First-principles data

compound & method & remark & base-10 logarithm of the desorption rate constant in s⁻¹ at 200 °C & base-10 logarithm of the desorption rate constant in s⁻¹ at 300 °C & base-10 logarithm of the desorption rate constant in s⁻¹ at 400 °C \\
\hline
HCN/Rh(211) adsorption system & detailed balance with unit sticking on RPBE//rev-vdW-DF2 & the same calculation in rev-vdW-DF2 missed its lab check on binding energies & 3.6 & 6.0 & 7.6 \\